Simulation summary

At the HSE06 hybrid DFT level, a (100) slab of PdNiP (slab thickness of about 14 Å, indexed in the ordered cell, Ni atoms nearest the surface replaced with Pt) shows a DOS within ~0.2 eV of EF of 0.296 states/eV per atom.

According to MACE-MPA-0 (machine-learned potential), Sr2Mg6Zn3 [P-62m] has a Voigt–Reuss–Hill shear modulus of 12.88 GPa, an E_Hill of 33.68 GPa, a single-crystal elastic constant C11 of 41.88 GPa, a single-crystal elastic constant C12 of 19.62 GPa, a single-crystal elastic constant C13 of 24.64 GPa and a single-crystal elastic constant C33 of 41.16 GPa.

According to DFT (PBEsol), Mo2Si3C5 [Imm2] has a formation energy of 0.32 eV/atom.

According to BEEF-vdW, GdSc3Cu16Ga4 [P-43m] has a DOS within ~0.4 eV of EF of 0.256 states/eV per atom, an electron spin polarization in an energy window around EF of -1.59 % and a largest on-site spin moment of 6.767 μ_B.

At the PET-OMat-S (machine-learned potential) level, Hf4NbC5 [I4/m] (remark: without LO-TO splitting) shows an ω_max(Γ) of 622 cm-1.

According to rVV10, neutral antisite selenium on the sulfur sublattice (Se_S) (site 2 of 2) in Mo4S2Se5Te [Pm] (24-atom host supercell) has a theoretical widest band gap in the vicinity of the Fermi level of 0.641 eV and a theoretical HOMO-LUMO energy gap ΔEHL of 0.641 eV.

At the r²SCAN+SOC level, Mo3Ir [Pm-3n] shows a DOS within ~0.4 eV of EF of 1.048 states/eV per atom.

At the DFT (PBEsol) level, a neutral vacant barium site (Va_Ba) in BaAgGa6 [P4/mmm] (pure-element reservoirs, 32-atom supercell) shows an energy of formation of 3.32 eV.

At the r2SCAN meta-GGA level, the (0 0 1) facet of Ba4PbAt4 [C2/m] (thickness t = 10.6 Å) shows an electron affinity of 2.60 eV.

According to MGGAC, a tungsten-for-zirconium substitution (W_Zr) in Sc3Zr3FeBi2 [P-62m] (11.1% W-doped) (remark: doubtful: the cells may differ in a second way, such as a distortion that only some of them made, so their differences needn't come from the stated change) has a DOS within ~0.4 eV of EF of 0.842 states/eV per atom.

According to DFT (PBEsol), the (0 0 1) facet of InBr2 [Pnna] (thickness t = 15.5 Å) has a theoretical lowest direct band-gap energy E_dir of 2.111 eV.

According to r2SCAN meta-GGA, a neutral H interstitial in Li4NpO5 [I4/m] (30-atom cell) has a theoretical HOMO-LUMO energy gap ΔEHL of 0.445 eV.

According to PET-OMAD-S (machine-learned potential), the (0 0 1) facet of InAu2SnBi [C2/m] (thickness t = 8.1 Å) has a specific surface energy of 0.41 J/m².

According to DFT (PBEsol), a (001) film of NiAu (about 14 Å thick) has a lattice parameter along the a axis of 2.818 Å, an average nearest-neighbor distance ⟨dNN⟩ of 2.508 Å and a geometric thickness (center to center of the outermost atoms) of 11.65 Å.

According to HISS, the (100) surface of Ga5P2As2Sb [C2] (17.9 Å film) has an electron affinity of 3.55 eV.

According to DFT-LDA, the (1 1 0) facet of SrV2O6 [C2/m] (thickness t = 10.0 Å) (remark: doubtful: this method may have relaxed the cell to another structure than the given one) has a specific surface energy of 0.70 J/m².

At the DFT (PBEsol) level, SrScSn [P4/nmm] shows a DOS within ~0.2 eV of EF of 1.365 states/eV per atom, a Voigt–Reuss–Hill shear modulus of 20.94 GPa, an E_Hill of 53.58 GPa, a single-crystal elastic constant C11 of 75.52 GPa, a single-crystal elastic constant C12 of 11.75 GPa and a single-crystal elastic constant C13 of 33.25 GPa.

At the DFT-LDA level, Sc2Sb2Se3S3 [Pm] shows a conduction-band effective mass of 0.90 m0.

At the DFT (PBEsol) level, the (11-20) facet of Sc2SeS [P6_3/mmc] (thickness t = 9.2 Å) shows a theoretical energy band gap of 0.00 eV.

According to r2SCAN meta-GGA, the (10-11) facet of Cr2Rh2C [R-3m] (thickness t = 7.0 Å) (remark: doubtful) has a DOS within ~0.2 eV of EF of 0.819 states/eV per atom, an electron spin polarization in an energy window around EF of -3.91 % and a largest on-site spin moment of 2.311 μ_B.

According to PET-OMat-S (machine-learned potential), a manganese-for-nickel substitution (Mn_Ni) in VRuNiGa [I-4m2] (sublattice concentration 1/8) has a substitution energy E_sub of 0.14 eV.

At the r²SCAN+SOC level, the (11-20) facet of Sr2CuSi [R3m] (thickness t = 6.2 Å) shows a DOS within ~0.2 eV of EF of 0.488 states/eV per atom.

According to DFT (PBEsol), an indium-for-aluminum substitution (In_Al) (8-fold site) in RuRh2Al3 [P4/mmm] (sublattice concentration 1/12) has a DOS within ~0.4 eV of EF of 0.323 states/eV per atom.

According to r2SCAN meta-GGA, the (110) surface of MnCo5 [P4/mmm] (10.3 Å film) has an electron spin polarization in an energy window around EF of -60.07 % and a largest on-site spin moment of 3.888 μ_B.